Calculated properties

Within PBE0-D3(BJ) on r2SCAN+rVV10 geometries, the reaction B-O + H2 → B-H + H-O of one molecule with one B-O bond in BPSG dielectric containing three boron and two phosphorus atoms per 14 silicon atoms (represented by Si₂₈B₆P₄O₇₅) (one site chosen for a low-lying TS, bond length 1.35 Å, attacked B neighbors: 3 O, leaving O neighbors: 1 B + 1 Si, B–O–Si angle: 134°) (remark: the glass is a bond-switching model; the attacked bond doesn't fully break) is found to have a theoretical E_g (supercell, Γ, product state) of 7.31 eV.

Within PBE0-D3(BJ) on r2SCAN+rVV10 geometries, the reaction Si-Si + NH3 → Si-NH2 + H-Si of one molecule with one Si-Si bond in a-SiO_x with x = 1.5 (simulation cell: Si₄₄O₆₆) (at one 2.36 Å bond picked for a low product, with the attacked Si bonded to 2 O and 2 Si, and the leaving Si to 2 O and 2 Si at angles of 97°, 115° and 117° to the bond) (remark: the glass is a bond-switching model) is found to have a theoretical E_g(Γ) before the molecule arrives of 4.58 eV, a theoretical Γ-point electronic gap of the cell in the initial state (molecule in place, not yet reacted) of 4.11 eV, a theoretical zone-center band gap of the transition-state supercell of 3.69 eV and a theoretical E_g (supercell, Γ, product state) of 5.08 eV.